DFT results

The reaction [C3H7O]* + HfCl4 → Cl* + [C3H7O]HfCl3 at a full inhibitor layer of isopropanol (bound by iPrOH + OH* → C3H7O* + H2O; 5.0 per nm²) on a-HfO₂ (6.7 OH/nm²) (in-plane cell area 1.19 nm²) was studied in rev-vdW-DF2//r2SCAN+rVV10 (remark: not checked against measurements; one patch of a glass that a learned potential made; other bonds change too), where its ΔE_rxn (separated reactants → adsorbed products) equals -0.58 eV and its reaction energy including product desorption, relative to the separated reactants equals 0.09 eV.
Within optB88-vdW//r2SCAN+rVV10, the reaction Hf(NEtMe)4 → Hf(NEtMe)3* + NEtMe* (opening one of the surface's Si-O bonds; Hf(NEtMe)4 = tetrakis(ethylmethylamido)hafnium) on amorphous SiO₂ surface with a Si-CH₃ density of 4.1 nm⁻² (in-plane cell area 1.45 nm²) (remark: not checked against measurements; may include the release of crowding strain; one patch of a glass that a learned potential made; the slab may have a lower form) is found to have an E(adsorbed products) − E(separated reactants), with the surface annealed of -0.90 eV.